According to r²SCAN, the Hf-Ta-Ga compound HfTaGa (Fmmm) has a lattice constant a of 5.171 Å, a lattice constant b of 9.019 Å, a lattice constant c of 9.238 Å, a density of 13.23 g/cm³ and a mean distance to the nearest neighbour of 2.706 Å. At the r²SCAN level, In₂Al₂NP₃ (Pmm2) ([010] axis strained uniaxially by -1.5%) shows a lowest optical phonon at the zone centre (negative if imaginary) of 69.05 cm⁻¹. According to HISS, SnGeSeTe (R3m) has a computed band gap of 0.77 eV. At the LDA level, BaAg2Al3 (P6/mmm) shows a density of states within about 0.2 eV of the Fermi level of 0.356 states/eV per atom. According to LAK, LaGaSe2 (Pmn21) has a hole mass (harmonic mean over directions) of 0.520 m_e. At the WC level, SnPbGeTe₃ (Cc) shows a mean electron effective mass of 0.17 electron masses. According to r²SCAN, Pb₄Se₃S (Cm) has an elastic Debye temperature of 80.43 K. According to GFN1-xTB (tight binding), aluminum gallium arsenide (Al₂GaAs₃) (R3) has a volume of 22.4 Å³ per atom. At the HSE06 level, the Cd-Cr-Sn compound CdCrSn (P4/nmm) shows a net magnetic moment of 0.00 μB per atom. According to vdW-DF-cx, Ca2IrGaN (P4/mmm) has a density of states within about 0.2 eV of the Fermi level of 0.488 states/eV per atom. According to HSE06, the Hf-Ir-Cu-Al compound HfIrCuAl (F4̄3m) has a density of states within about 0.2 eV of the Fermi level of 0.518 states/eV per atom, a mean Fermi velocity of 4.852 10⁵ m/s, a shear modulus (Hill average) of 44.35 GPa, a Young's modulus (Hill average) of 123.1 GPa, an elastic constant C11 of 220.8 GPa and an elastic constant C12 of 163.7 GPa. According to rSCAN, lithium titanium rhodium silicide (LiTiRhSi) (F4̄3m) (remark: doubtful) has a hole mass (harmonic mean over directions) of 0.966 m_e. At the BLYP level, magnesium hafnium oxide (Mg₂HfO₄) (Pbam) shows a computed smallest direct gap of 4.310 eV. According to HSE06, the Ru-Pt-Ga compound RuPtGa₂ (P4/mmm) has a formation energy of -0.68 eV per atom. At the MACE-MPA-0 (machine-learned potential) level, calcium scandium germanide (CaScGe₂) (Amm2) (remark: without LO-TO splitting) shows a highest zone-center phonon frequency of 230 cm⁻¹. At the N12-SX level, CuAu-ordered copper aluminum diselenide (P4̄m2) shows a computed band gap of 2.00 eV. When CuAlSe2 (I-42d) is measured, the band gap is 2.72 eV (298 K, direct). At the PBEsol level, copper tin lead selenide (Cu₄SnPbSe₆) (Cm) shows a bulk modulus of 63 GPa. According to HSE06, Zr3Ta2Al (Cmmm) has a computed band gap of 0.00 eV. According to PBEsol, Ag3VTe4 (P-43m) has a formation energy of -0.07 eV per atom. At the vdW-DF3-opt2 level, Rb₂Ag₂SeTe (P6̄m2) (ε_biax = -1% in the (101̄0) plane) (remark: without LO-TO splitting) shows a highest zone-center phonon frequency of 164 cm⁻¹. According to PBEsol, the Y-Co-Rh-Pb compound Y₂Co₂RhPb (C2/m) has a density of states within about 0.2 eV of the Fermi level of 0.990 states/eV per atom, a spin polarisation near the Fermi level of -37.55 %, a shear modulus (Hill average) of 41.68 GPa, a Young's modulus (Hill average) of 112.2 GPa, a largest spin moment on one atom of 0.527 μB and a Poisson's ratio (Hill average) of 0.346. At the r²SCAN level, cesium aluminum sulfide (CsAlS₂) (C2/c) shows a hole mass (harmonic mean over directions) of 1.925 m_e. According to r²SCAN, strontium iridium arsenide (SrIr₂As₂) (I4/mmm) has a resistivity times mean free path, ρλ (along c) of 12.31 10⁻¹⁶ Ω m². At the r²SCAN level, the Nb-Mn compound Nb₄Mn (I4/m) (ε_biax = +1% in the (001) plane) (remark: without LO-TO splitting) shows a highest zone-center phonon frequency of 248 cm⁻¹.